First-principles data

Calculations on monoclinic NiCu₅ (0 1 0) (C2/m) (15.1 Å film) with DFT-PBEsol yield a density of states N(E) averaged over approximately EF ± 0.2 eV of 0.453 states/eV per atom.
Calculations on monoclinic Ta₂NbC₃ (1 0 0) (C2/m) (6.7 Å film) with DFT-r2SCAN yield a density of states N(E) averaged over approximately EF ± 0.2 eV of 0.310 states/eV per atom.
With DFT-PBEsol, we obtain for monoclinic ordered CoGe₀.₄Si₀.₆ (C2/m) a density of states N(E) averaged over approximately EF ± 0.2 eV of 0.562 states/eV per atom, a degree of spin polarisation around EF of -1.73 % and a highest spin moment of any atom of 0.556 μB.
With DFT-PBE, we obtain for tetragonal CoRhAl₂ (P4/mmm) a density of states N(E) averaged over approximately EF ± 0.2 eV of 0.332 states/eV per atom, a mean Fermi speed of 3.755 10⁵ m/s, a degree of spin polarisation around EF of 33.28 % and a highest spin moment of any atom of 0.327 μB.
Calculations on a sheet of TiS2 (P-3m1) (4 layers) with r2SCAN+rVV10 yield a density of states N(E) averaged over approximately EF ± 0.2 eV of 0.087 states/eV per atom.
Calculations on cubic La₃Sn (Pm-3m) with LDA (VWN) yield a density of states N(E) averaged over approximately EF ± 0.2 eV of 1.376 states/eV per atom and a mean Fermi speed of 3.076 10⁵ m/s.
Calculations on tetragonal Ca₂Au₂Pb (P4/mbm) with WC (remark: doubtful) yield a density of states N(E) averaged over approximately EF ± 0.2 eV of 0.397 states/eV per atom.
With DFT-PBEsol, we obtain for cubic Al₃Ag (Pm-3m) a density of states N(E) averaged over approximately EF ± 0.2 eV of 0.344 states/eV per atom and a mean Fermi speed of 12.89 10⁵ m/s.
Calculations on a freestanding sheet of tetragonal CuSnO₂ (P4mm) (4 layers) with rev-vdW-DF2 (remark: doubtful) yield a density of states N(E) averaged over approximately EF ± 0.2 eV of 0.322 states/eV per atom.
Calculations on cubic MnFe (1 1 0) (Pm-3m) (5.8 Å film) with DFT (LDA) (remark: doubtful) yield a density of states N(E) averaged over approximately EF ± 0.2 eV of 1.700 states/eV per atom, a degree of spin polarisation around EF of 53.64 % and a highest spin moment of any atom of 2.390 μB.
Calculations on orthorhombic CoPtNi (0 1 0) (Imm2) (5.4 Å film) with DFT-PBEsol yield a density of states N(E) averaged over approximately EF ± 0.2 eV of 1.377 states/eV per atom, a degree of spin polarisation around EF of -65.17 % and a highest spin moment of any atom of 1.991 μB.
Calculations on orthorhombic AgCuAl (0 1 0) (Imm2) (6.3 Å film) with DFT-PBEsol yield a density of states N(E) averaged over approximately EF ± 0.2 eV of 0.296 states/eV per atom.
With revPBE+SOC, we obtain for a thin film exposing the (101) face of AgIn₂ (about 9 Å thick) (remark: doubtful) a density of states N(E) averaged over approximately EF ± 0.2 eV of 0.389 states/eV per atom.
With DFT-PBE, we obtain for trigonal GeSi₃C₃Sn (11-20) (P3m1) (8.4 Å film) a density of states N(E) averaged over approximately EF ± 0.2 eV of 0.224 states/eV per atom.
With DFT-PBEsol, we obtain for a thin film exposing the (110) face of NiAl (about 8 Å thick) a density of states N(E) averaged over approximately EF ± 0.2 eV of 0.524 states/eV per atom.
Calculations on rhombohedral Ti₂CO (11-20) (R-3m) (7.5 Å film) with DFT-PBEsol yield a density of states N(E) averaged over approximately EF ± 0.2 eV of 0.472 states/eV per atom.
Calculations on fcc Ir (1 1 0) (Fm-3m) (12.2 Å film) with optB88-vdW yield a density of states N(E) averaged over approximately EF ± 0.2 eV of 1.281 states/eV per atom.
With vdW-DF-cx, we obtain for a thin film exposing the (10-10) face of Sr (about 11 Å thick) (remark: doubtful: the average over energy may be far from the value at the Fermi level itself, and can even change the other way) a density of states N(E) averaged over approximately EF ± 0.2 eV of 1.517 states/eV per atom.
With r2SCAN+D3(BJ), we obtain for a sheet of 2H-NbS2 (P63/mmc) (4 layers) a density of states N(E) averaged over approximately EF ± 0.2 eV of 0.896 states/eV per atom.
Calculations on a (11-20) slab of moncheite (PtTe₂) (4.1 Å film) with DFT-PBE (remark: doubtful) yield a density of states N(E) averaged over approximately EF ± 0.2 eV of 0.570 states/eV per atom.
Calculations on the (111) surface of Pd (Fm-3m) (13.4 Å film) with DFT-PBE yield a density of states N(E) averaged over approximately EF ± 0.2 eV of 2.330 states/eV per atom.
With DFT-PBEsol, we obtain for monoclinic Nb₂W₃ (1 1 0) (C2/m) (12.8 Å film) a density of states N(E) averaged over approximately EF ± 0.2 eV of 0.666 states/eV per atom.
Calculations on tetragonal NbFeZn₂ (1 1 0) (P4/mmm) (5.8 Å film) with DFT-PBEsol yield a density of states N(E) averaged over approximately EF ± 0.2 eV of 0.795 states/eV per atom, a degree of spin polarisation around EF of -23.28 % and a highest spin moment of any atom of 2.522 μB.
With DFT (LDA), we obtain for monoclinic HfTaTe₄ (P2/m) a density of states N(E) averaged over approximately EF ± 0.2 eV of 0.502 states/eV per atom.